| Compound | Space group | Case | Method | D(E) averaged from about 0.4 eV below to about 0.4 eV above E$_{F}$ [states/eV per atom] |
|---|---|---|---|---|
| Sr$_{3}$Mg$_{4}$Y | P4/mmm, tetragonal | neutral Mg-on-Sr antisite defect (next to 8 Mg, 5 Sr and 1 Y), supercell of 32 atoms | PBEsol | 0.920 |